Simulation summary

amorphous Ga2O3, Ga atom (neighbours O at 1.86, 1.91, 1.92, 1.92 and 2.09 Å; nearest metal Ga at 2.85 Å; 3.89 Å from the defect) at an O vacancy (charge +1; the missing O was bonded to 3 Ga; nearest metals Ga at 1.6 Å, Ga at 2.8 Å, Ga at 2.9 Å, Ga at 3.2 Å and Ga at 3.3 Å)
functional: HSE06 on r2SCAN geometries
remark: not checked against measurements; a learned potential made the glass; this method's Ga and In couplings were 30 to 70% too small in two measured radicals; the isotropic part lacks core polarization; this form is never the stable one in HSE06
isotropic hyperfine coupling a_iso of gallium-69: 23.8 MHz
principal ⁶⁹Ga hyperfine coupling constant of smallest magnitude: 23.2 MHz
⁶⁹Ga hyperfine tensor eigenvalue of second-largest magnitude: 23.7 MHz
⁶⁹Ga hyperfine principal value (largest in magnitude): 24.6 MHz

amorphous InGaZnO4 of low density (5.53 g/cm³), Ga atom (neighbours O at 1.78, 1.86 and 1.89 Å; nearest metal In at 2.89 Å; 1.71 Å from the defect) with the most spin in its sphere at an O vacancy (charge +1; the missing O was bonded to 1 In and 2 Ga; nearest metals Ga at 1.7 Å, In at 1.8 Å, Ga at 2.5 Å, Zn at 3.4 Å and In at 3.4 Å)
functional: LAK on r2SCAN geometries
remark: not checked against measurements; a learned potential made the glass; the isotropic part lacks core polarization; this form is never the stable one in HSE06
isotropic hyperfine coupling a_iso of gallium-69: 1196 MHz
principal ⁶⁹Ga hyperfine coupling constant of smallest magnitude: 1131 MHz
⁶⁹Ga hyperfine tensor eigenvalue of second-largest magnitude: 1133 MHz
⁶⁹Ga hyperfine principal value (largest in magnitude): 1323 MHz

a-GaZnO (Ga:Zn = 5:1), Ga atom (neighbours O at 1.82, 1.84, 1.84 and 1.90 Å; H at 2.16 Å; nearest metal Ga at 2.93 Å; 2.16 Å from the defect) at interstitial H (charge 0; as H on metal; nearest metals Zn at 1.9 Å, Ga at 2.2 Å, Ga at 2.8 Å, Ga at 2.9 Å and Ga at 3.0 Å)
functional: HSE06 on r2SCAN geometries
remark: a learned potential made the glass; this method's Ga and In couplings were 30 to 70% too small in two measured radicals; the isotropic part lacks core polarization; this form is never the stable one in HSE06
isotropic hyperfine coupling a_iso of gallium-69: -96.0 MHz
principal ⁶⁹Ga hyperfine coupling constant of smallest magnitude: -84.0 MHz
⁶⁹Ga hyperfine tensor eigenvalue of second-largest magnitude: -102 MHz
⁶⁹Ga hyperfine principal value (largest in magnitude): -103 MHz

a-GaZnO (Ga:Zn = 1:1), Ga atom (neighbours O at 1.82, 1.83, 1.84 and 1.88 Å; H at 2.08 Å; nearest metal Zn at 2.87 Å; 2.0 Å from the defect) at an O vacancy holding two H (charge +1; as two H on metals; the missing O was bonded to 2 Ga and 1 Zn; nearest metals Ga at 2.0 Å, Zn at 2.0 Å, Ga at 2.4 Å, Zn at 3.1 Å and Ga at 3.2 Å)
functional: HSE06 on r2SCAN geometries
remark: a learned potential made the glass; the structure isn't a minimum in HSE06; this method's Ga and In couplings were 30 to 70% too small in two measured radicals; the isotropic part lacks core polarization; this form is never the stable one in HSE06
isotropic hyperfine coupling a_iso of gallium-69: -63.3 MHz
principal ⁶⁹Ga hyperfine coupling constant of smallest magnitude: -50.3 MHz
⁶⁹Ga hyperfine tensor eigenvalue of second-largest magnitude: -67.4 MHz
⁶⁹Ga hyperfine principal value (largest in magnitude): -72.1 MHz